Simulation summary

r2SCAN+rVV10//rev-vdW-DF2 gives OH(ad) on a Rh(111) slab preloaded with 1.3 acac ligands per nm² (1.57 nm² cell, acac: acetylacetonate) (remark: the same calculation in rev-vdW-DF2 missed its lab check on clean surfaces; the slab's lower magnetic state isn't used; the clean surface's cell may differ in width) a ΔΔE_ads vs. clean surface (positive = weaker binding) of -0.09 eV.
PBEsol + non-self-consistent spin-orbit coupling on rescaled r2SCAN geometries gives a free-standing wire, 1.18 nm across and running along [0001], of MoP (P-6m2) (Mo12P12 per period, 24 atoms in total) (remark: functionals differ widely on its moments) a Fermi-level DOS per atom of 0.781 states/(eV atom).
TASK predicts that interstitial O near the HfO2/GaN(0001) interface (4.4 Å into amorphous HfO2 from interface 2 (N face, (000-1), of GaN against HfO2), bonded to 3 Hf + 1 O at charge 0 and to 4 Hf at charge -2) (remark: one site in one model; includes a wider rearrangement of the stack; not converged with the cell's size; the same calculation in HSE06 missed its lab check) has an effective U for charge state -1 of -1.08 eV.
PBEsol on HSE06 geometries gives the Y_Al–Zn_Al center in wurtzite AlN (P63mc) (charge +1, spin 1, about C1 symmetry, nucleus: N with 3 Al at 1.91 Å and 1 Zn at 2.19 Å, 3.31 Å from the atom with the most spin) an isotropic part of the nitrogen-14 hyperfine tensor of 4.33 MHz, a ¹⁴N anisotropic hyperfine constant b (A∥ = a + 2b) of 8.45 MHz, a ¹⁴N quadrupole coupling constant e²qQ/h of 3.47 MHz and a spin-up minus spin-down electron count in the atom's Voronoi cell of 0.363 electrons.
r2SCAN+rVV10 on rescaled r2SCAN geometries gives He_i in Ti (P63/mmc) (energetically most favorable site, chemical potential taken from gaseous He) (remark: not checked against measurements) a solution energy without ZPE correction of 2.84 eV and an energy of dissolution (r2SCAN ZPVE included) of 2.95 eV.
HSE06 predicts that Rh_Al in YAl3N4 (Cm) (chemically ordered alloy, 2a site, 4 N neighbors, mean bond length 1.95 Å, elemental reservoirs) (remark: a hybrid suits this metal reservoir poorly; not checked against measurements) has a ΔE_f(q = -2) with the Fermi energy at the VBM of 10.23 eV.
transition-state theory on HSE06-D3(BJ)//r2SCAN+rVV10 with a CCSD(T) cluster correction gives the reaction GeH3SiH3(g) + H* → GeH3* + SiH4(g) (exchange with a surface group; the molecule's Ge atom gives one of its own H atoms to the leaving group, and takes the surface's) at a surface Ge atom next to Si on H-covered Si(001)-2×1 (2.36 nm² cell) (remark: not checked against measurements) a log10 of the first-order rate constant in s⁻¹ for barrier crossing from the adsorbed state at 800 °C of 6.1 and a log10 of the first-order rate constant in s⁻¹ for barrier crossing from the adsorbed state at 1000 °C of 7.3.
HSE06 on r2SCAN geometries predicts that a Zn atom (bonded to 5 O; to 4 O without the defect; 3.18 Å from the defect) at an O vacancy (charge +2; the missing O was bonded to 2 Ga and 1 Zn; nearest metals Ga at 2.1 Å, Ga at 2.4 Å, Ga at 2.8 Å, Ga at 3.0 Å and Zn at 3.2 Å) in non-crystalline In–Ga–Zn oxide with [In]:[Ga]:[Zn] = 1:4:1 (remark: such values missed their lab check; a learned potential made the glass; the sign means little, as η is near 1) has a ⁶⁷Zn quadrupolar coupling constant C_Q of -31.5 MHz.
RPBE-D3//r2SCAN+rVV10 predicts that hexafluorobutadiene adsorbed on bare MgO(100) (coverage 0.71 per nm², reacted: split into C4F5 (on Mg and O) and F (on Mg), 1 C-F bond opened) (remark: not checked against measurements; other products may be lower) has an adsorption energy of the reacted state relative to the gas-phase molecule (negative if exothermic) of -2.61 eV.
HSE06 predicts that Sc_C in Si2CN4 (Aea2) (remark: this charge state isn't settled) has a nearest-neighbour distance d_NN of Sc (neighbour: N), charge 0 of 1.89 Å, a displacement of Sc from the lattice site in charge state 0 of 1.54 Å, a nearest-neighbour distance d_NN of Sc (neighbour: N), charge -1 of 1.83 Å, a displacement of Sc from the lattice site in charge state -1 of 1.63 Å, a nearest-neighbour distance d_NN of Sc (neighbour: N), charge -2 of 1.87 Å and a displacement of Sc from the lattice site in charge state -2 of 1.58 Å.
binary-encounter-Bethe (BEB) theory on Hartree-Fock orbitals with an ωB97M-V threshold predicts that gaseous YCp2H (name: bis(cyclopentadienyl)hydridoyttrium) (remark: not checked against measurements) has an electron-impact ionisation rate coefficient for Maxwellian electrons at kT = 2 eV of 1.4e-15 m³/s, an electron-impact ionisation rate coefficient for Maxwellian electrons at kT = 3 eV of 8.8e-15 m³/s, an electron-impact ionisation rate coefficient for Maxwellian electrons at kT = 5 eV of 4.6e-14 m³/s and an electron-impact ionisation rate coefficient for Maxwellian electrons at kT = 10 eV of 2e-13 m³/s.
rev-vdW-DF2 predicts that an adlayer of Cp on Al/Cu-terminated η2-CuAl(001) (axes b < c < a) (1.23 nm² cell) has a work function for an areal density of 3.2 adsorbates per nm² of 4.07 eV, an average Bader charge per adsorbate at a coverage of 3.2 nm⁻² of -0.68 e, a work function for an areal density of 4.1 adsorbates per nm² of 4.33 eV, an average Bader charge per adsorbate at a coverage of 4.1 nm⁻² of -0.70 e, a work function for an areal density of 4.9 adsorbates per nm² of 4.27 eV and an average Bader charge per adsorbate at a coverage of 4.9 nm⁻² of -0.71 e.